[LDA] B1 Ga1 N1 P1 in No. 12, 2D slab, layer count 2: calculated band gap = 1.45 eV
[TM] Pd1 Pt3 Sb4 Sr2 in No. 115, neutral Pd_Sb (site 3 of 3), cell size N_atoms = 30: density of states within about 0.4 eV of the Fermi level = 0.474 states/eV per atom
[r2SCAN] Co3 Cu1 Ru1 in No. 160, (11-20) surface, slab thickness = 5.1 Å: density of states within about 0.2 eV of the Fermi level = 0.833 states/eV per atom, spin polarisation near the Fermi level = -40.66 %, largest spin moment on one atom = 2.018 μB
[PET-OMat-S+D3(BJ) (machine-learned potential)] Hf2 S6 Sn1 in No. 162 (remark: without LO-TO splitting): highest zone-center phonon frequency = 334 cm⁻¹
[PET-OMAD-S (machine-learned potential)] ZrTiSn2S4Se4 in P-1 (remark: doubtful: it includes the strain energy of another functional's geometry): energy of mixing from ZrSnS2Se2 and TiSnS2Se2 in the C2/m structure = 3.754 meV/atom
[r2SCAN] Cu1 S2 Y1 in No. 62, Se_S (4-fold site), on 1 of 16 sublattice sites: calculated widest gap near the Fermi level = 1.899 eV, calculated gap between filled and empty levels = 1.899 eV
[HSE06] Ti2WAl in Fm-3m, neutral W-on-Al antisite, 32-atom cell, from the pure elements (remark: doubtful: it includes the strain energy of another functional's geometry): formation energy = 1.82 eV
[r2SCAN] Ag1 Sc1 Se2 in No. 164, Hf_Sc, on 1 of 9 sublattice sites: lattice constant a = 3.887 Å, lattice constant c = 6.650 Å, mean distance from the doped site to its 6 nearest neighbours = 2.699 Å, change in volume per atom = -0.272 %
[HSE06] MnSe2O5 in C2/c, (001) surface, 10.2 Å film: ionization potential = 6.34 eV
[HSE06] LuScO3 in Pnma, (100) surface, 8.4 Å film: ionization potential = 6.75 eV
[r2SCAN+SOC] Au13 Cu2 in No. 2 (remark: doubtful: it includes the strain energy of another functional's geometry): formation energy = -0.01 eV per atom
[PBEsol] HgZn2Te3 in Cc: hole mass (harmonic mean over directions) = 0.103 m_e, shear modulus (Hill average) = 20.28 GPa, Young's modulus (Hill average) = 53.24 GPa, Poisson's ratio (Hill average) = 0.313, longitudinal speed of sound in a polycrystal = 3.353 km/s
[HSE06+D3] In1 Te1 in No. 166, 2D slab, thickness 1 layer: mean electron effective mass = 0.15 electron masses
[PBEsol] Cs3 H5 Zn1 in No. 140, Hg_Zn, on 1 of 4 sublattice sites: substitution energy = 0.60 eV
[PBEsol] Al1 Cl1 O1, neutral V_Al in a sheet, 24-atom cell, chemical potentials of the pure elements: formation energy = 10.29 eV
[HISS] As1 Sc3 Te3 in No. 11, Se_As, on 1 of 4 sublattice sites: density of states within about 0.4 eV of the Fermi level = 0.141 states/eV per atom
[HSE06] Al2 Ga1 In2 Sb5 in No. 119: volume = 31.4 Å³ per atom
[HSE06] In3 Pt1 Sc4 in No. 123, (110) surface, slab thickness = 4.6 Å: work function = 3.60 eV
[optPBE-vdW] Mg3 N4 Sn1 Sr1 in No. 8, (010) surface, slab thickness = 6.9 Å: electron affinity = 3.88 eV
[PBEsol] O8 Sr2 Ti3 in No. 12, Ta_Ti (site 2 of 2), on 1 of 6 sublattice sites: net spin moment of the cell = 0.966 μB, largest spin moment on one atom = 0.181 μB
[PBEsol] Mg1 Ti1 Zr2 in No. 123, (110) surface, slab thickness = 8.5 Å: work function = 3.73 eV
[r2SCAN] Ge3 Se4 Sn3 Te2 in No. 8 (remark: doubtful: it includes the strain energy of another functional's geometry): formation energy = -0.21 eV per atom
[r2SCAN+D3(BJ)] HgP2 in P-3m1, neutral Hg vacancy, 27-atom cell, P-rich: formation energy = 0.51 eV
[WC] Ge6 Hf1 V6 in No. 191, W_V, on 1 of 18 sublattice sites (remark: doubtful: it includes the strain energy of another functional's geometry): substitution energy = 1.04 eV